Simulation summary

| Crystal | Symmetry | Theory | Result |
|---|---|---|---|
| SbAsTeSeS | P21/c, #14 | HSE06+D3 | calculated minimum direct energy gap 1.41 eV; calculated band-gap energy (incl. SOC) 1.19 eV; mass density 5.61 g cm⁻³; energy above the lowest-energy combination of other phases 37 meV/atom |
| ordered Zn7In0.5Ga1.5O10 | P2/m, #10 | HSE06 | calculated minimum direct energy gap 2.70 eV |